compound  space group  case  method  result  expt.
Ca2Mg3N4  P63/mmc  -  r2SCAN  ΔE_f -0.81 eV/atom  -
PbF2  I4/mmm, no. 139  -  r2SCANh  calculated minimum direct energy gap 4.36 eV; density 9.32 g/cm³; energy relative to the most stable decomposition products 219 meV/atom  PbF2 (cubic, Fm-3m): band gap 5.0 eV; PbF2 (phase not stated): density 8.24 g/cm³ (293 K, one of two values)
Ca5GaSi2  I4/mcm  -  r2SCAN  density 2.44 g/cm³; atomization energy per atom 3.34 eV/atom  -
C15 TaBe2  -  -  r2SCAN  mean atomic volume 11.5 Å³/atom  -
YCuTeSe  P3m1, no. 156  -  r2SCAN  mean atomic volume 25.3 Å³/atom  -
Sr2CuUO6  P4/mmm, no. 123  -  r2SCAN+U  maximum local moment m_max 0.52 μB; saturation magnetisation μ_0M_s 0.00 T; lowest energy among non-FM spin configurations, referenced to FM -96 meV per magnetic atom  -
KNbWO6  Pm, no. 6  -  r2SCAN  ΔE_f -2.51 eV/atom  -
LuAlO3  R-3, no. 148  -  HSE06  calculated band gap E_g 6.26 eV  -
InCr5S8  C2/m, no. 12  -  r2SCAN  ΔE_f -0.98 eV/atom  -
AgSbBr6  R-3, no. 148  -  HSEsol  calculated band gap E_g 1.27 eV  -
CeMgAl4C4  P-3m1  -  r2SCAN  maximum local moment m_max 0.09 μB; saturation magnetisation μ_0M_s 0.01 T; absolute spin polarisation at the Fermi level 59 %; lowest energy among non-FM spin configurations, referenced to FM 0.0 meV per magnetic atom  -
Na2Cr3As3  Pm, no. 6  -  r2SCAN  net spin moment 0.00 μ_B/atom  -
Cs4BaS3  Pm, no. 6  spin-unpolarized  r2SCAN  calculated minimum direct energy gap 2.03 eV  -
MnScO(AsO4)  C2/c, no. 15  -  r2SCAN+U  maximum spin polarization of the current over all directions 0.0 %; maximum altermagnetic splitting ΔE_max 0.00 eV; mean altermagnetic band splitting 0.000 eV; stabilization energy of the best altermagnetic state over the best non-altermagnetic state -3.2 meV per magnetic atom  -
SbSBr  Pmc2_1, no. 26  -  r2SCAN+D4  density 4.68 g/cm³  SbSBr (Pnma): density 4.94 g/cm³ (298 K, X-ray)
CsWCl4  Cmcm, no. 63  -  r2SCAN+U  maximum local moment m_max 1.89 μB; saturation magnetisation μ_0M_s 0.00 T; lowest energy among non-FM spin configurations, referenced to FM -46 meV per magnetic atom  -